r2SCAN+rVV10 gives the band of the antisymmetric Si-N stretch of N bonded to Hf and two Si (one mode per cell) at the reacting site before the step N-H* + N-Hf(NH2)3* → (N)2Hf(NH2)2* + NH3 (earlier: HfCl4 binds at N-H and loses Cl as HCl, then NH3 replaces the grafted group's Cl with NH2, releasing HCl (three times)) on β-Si3N4(0001) (NH2: 6.0 nm⁻², NH: 6.0 nm⁻²) (1.5 nm² cell) (remark: not checked against measurements) an absolute IR intensity A per cell (E-field perpendicular to the surface) of 56 km/mol.

r2SCAN-D4//ωB97X-D3(BJ) gives the vapor-phase conversion of B(CH3)3 and SiH3N(CH3)2 into B(CH3)2(N(CH3)2) and SiH3CH3 via exchange of ligands (remark: not checked against measurements) an activation enthalpy ΔH‡ at 298 K for the singlet pathway from isolated reactants of 82.1 kJ mol⁻¹.

PBEsol on HSE06 geometries predicts that an O vacancy (charge +2; 1.9 Å into the amorphous Al2O3 from the interface; nearest its centre are O at 1.9 Å, Al at 1.9 Å and O at 2.1 Å) in a stack of a-Al2O3/bixbyite In2O3(001) (remark: atoms' shifts narrowly missed their lab check; one small model of the interface; includes a wider rearrangement of the stack) has a defect-induced initial-state Al 2p core-level shift for one atom 3.2 Å from the defect center of 0.44 eV, a defect-induced initial-state Al 2p core-level shift for one atom 3.4 Å from the defect center of -0.23 eV, a defect-induced initial-state Al 2p core-level shift for one atom 3.6 Å from the defect center of 0.75 eV, an initial-state O 1s core-electron binding energy shift (ΔCEBE) induced by the defect on one atom lying 3.6 Å from its centre, the lower in value of 2 classes at that radius of 0.34 eV, a change in O 1s binding energy on introducing the defect (initial-state model, single atom, higher in value of 2 kinds of site 3.6 Å from the defect centre) of 0.58 eV and a defect-induced initial-state Al 2p core-level shift for one atom 3.8 Å from the defect center of 0.16 eV.

r2SCAN gives MgZnO2 (space group 26, Pmc2₁) with an Nb concentration of 6.6×10²⁰ cm⁻³ on Zn sites (3.12% of them) (ordered alloy, periodic array of neutral dopants, at the undoped r2SCAN lattice, no spin-orbit coupling) (remark: not checked against measurements) a first moment of the lowest majority-spin Nb d conduction-band level above the VBM of 3.00 eV, a bottom of the lowest majority-spin Nb d level in the conduction band, above the valence band edge of 2.99 eV, a top of the lowest majority-spin Nb d level in the conduction band above the valence band edge of 3.03 eV, an occupancy of the lowest majority-spin Nb d level in the conduction band of 100 % and a share on Nb of the lowest majority-spin Nb d level in the conduction band of 79 %.

r2SCAN on HSE06 geometries gives a hafnium dopant on an aluminum site adjacent to a titanium dopant on an aluminum site (HfAl–TiAl) in aluminum nitride (AlN) (charge -1, spin 3/2, about C1 symmetry, nucleus: Al with 4 N at 1.80 to 1.91 Å, 3.2 Å from the atom with the most spin) (remark: the ground state is unsure) an e²qQ/h of ²⁷Al of 4.22 MHz and a spin density integrated over the atom's Voronoi cell of 0.014 electrons.

HSE06 ΔSCF gives an O atom (bonded to 2 In at 2.06 to 2.10 Å and 1 Hf at 2.17 Å; 4.1 Å from the defect's centre; 1.4 Å into the amorphous In2O3 from the interface) at Al on In's site with added H (charge +1; 1.0 Å into the amorphous HfO2 from the interface) in a stack of all-amorphous HfO2-on-In2O3 stack (remark: atoms' shifts narrowly missed their lab check; one small model of the interface) a XPS binding-energy shift of O 1s from the same atom's defect-free value of -0.44 eV.

HSE06 gives substitutional aluminum adjacent to substitutional antimony (AlSi–SbSi) in silicon (Si) (in its lowest form at each charge) a hydrostatic strain-induced shift in formation energy for charge state q = 0 at ΔV/V = -1.5% of 151 meV, a hydrostatic strain-induced shift in formation energy for charge state q = 0 at ΔV/V = +1.5% of -147 meV, a change in defect formation energy at -2% biaxial strain in the (001) plane, most favorable orientation, charge state 0 of 248 meV, a change in defect formation energy at +2% biaxial strain in the (001) plane, most favorable orientation, charge state 0 of -251 meV, a ΔE_form (-1% strain, uniaxial stress ∥ [110], q = 0, most stable orientation) of 54 meV and a ΔE_form (+1% strain, uniaxial stress ∥ [110], q = 0, most stable orientation) of -62 meV.

HSE06 predicts that Ga vacancy near the interface of coherently strained Al0.25Ga0.75N on GaN(0001) (1.0 Å into the Al0.25Ga0.75N from interface 2, the N face, (000-1), of GaN against Al0.25Ga0.75N, at a site bonded to 4 N) (remark: one site in one model; the defect moves or rebonds away from this site) has a net spin moment of the cell at charge +3 of 0.00 μ_B and a nearest N–N spacing across the vacancy for q = +3 of 1.26 Å.

RPBE//rev-vdW-DF2 predicts that the conversion of adsorbed Rh(acac)2 and adsorbed O to adsorbed Rh(CH3C(O)CHC(CH2)O)(acac) and adsorbed OH on Rh(100) (acac: acetylacetonate) (remark: this method puts whole depositions too far uphill) has a reaction energy at infinite separation of the adsorbed species of -0.60 eV.

rev-vdW-DF2 predicts that the reaction CoCp2(g) + 2 SiH4(g) → CoSi2(s) + 5 C2H2(g) + 4 H2(g) (remark: this method missed its lab check, putting depositions too far uphill) has a ΔE_rxn (electronic) of 8.35 eV, a Gibbs reaction energy at 200 °C, all gases at 1 bar each of 3.71 eV, a Gibbs reaction energy at 300 °C, all gases at 1 bar each of 2.86 eV and a Gibbs reaction energy at 400 °C, all gases at 1 bar each of 1.98 eV.

HSE06 ΔSCF on r2SCAN geometries gives a chlorine dopant on an oxygen site adjacent to a scandium dopant on a zirconium site (ClO–ScZr) in monoclinic zirconia [P2_1/c, monoclinic] (charge +2, on the O site with 3 Zr at 2.05 to 2.16 Å, atom: Cl with 2 O at 1.73 to 2.25 Å, 1 Sc at 2.45 Å and 4 Zr at 2.69 to 3.25 Å, part of the defect) (remark: such values missed their lab check, which had only other elements) a Cl 2p XPS chemical shift vs. Cl on the O site (q = +1) of 2.26 eV.

RPBE at r2SCAN's lattice predicts that P on Si's site next to a vacancy of Si in 4H-SiC [P63mc] (4H polytype, charge -1, Cs symmetry, local vibrational mode: the 2nd highest of 2, mostly of atoms other than the defect's P, in a phonon gap) (remark: its lab check passed, but had no case like this) has a vibrational frequency in the harmonic approximation of 720 1/cm.

binary-encounter-Bethe (BEB) theory on G0W0 levels//ωB97X-D3(BJ) gives gaseous FeBr(CO) (name: bromo(carbonyl)iron) (remark: not checked against measurements) a Maxwell-averaged electron ionisation rate coefficient ⟨σv⟩ at Te = 2 eV of 4.3e-16 m³/s, a Maxwell-averaged electron ionisation rate coefficient ⟨σv⟩ at Te = 3 eV of 3e-15 m³/s, a Maxwell-averaged electron ionisation rate coefficient ⟨σv⟩ at Te = 5 eV of 1.7e-14 m³/s and a Maxwell-averaged electron ionisation rate coefficient ⟨σv⟩ at Te = 10 eV of 7.8e-14 m³/s.

r2SCAN gives interstitial O in amorphous In-Zn oxide (In:Zn = 1:5) (charge -1, with O bonded to Zn at 1.91 Å, In at 2.15 Å, In at 2.15 Å) (remark: a learned potential made the glass; a lower form of another sort isn't counted) a net Bader charge of that oxygen atom of -0.97 e.

HISS + one-dimensional multiphonon theory with HSE06 coupling gives a titanium dopant on a gallium site adjacent to a missing oxygen atom (TiGa–VO) in β-gallium oxide (on the Ga site with 6 O neighbours at a mean 2.00 Å and the O site with 3 Ga neighbours at a mean 1.87 Å, net spin 1 μB at charge +2 and 0 μB at charge +1, in a metastable form at charge +2) (remark: one charge is never the lowest (negative U); the pair isn't bound at some charges; the host also self-traps holes; the repulsion is overstated; such values missed their lab check badly, and real capture can be far faster) a direct multiphonon hole capture cross-section at 300 K, charge state +1 of 5.2e-22 cm².

r2SCAN on r2SCAN+rVV10 geometries gives a free-standing (-111) film of 6 cation layers cut from monoclinic (P21/c) Hf0.5Zr0.5O2 (Hf and Zr in alternate planes, bare, doped with 2 Nd for Hf and 1 O vacancy per 44 Å² cell, dopants in the outermost cation layer) (remark: not checked against measurements) a solution energy of Nd taking up hexagonal Nd2O3 and giving off monoclinic HfO2 of -0.453 eV per Nd and a change in vacuum-level discontinuity on dopant incorporation (surface near the dopants minus remote surface) of -1.36 eV.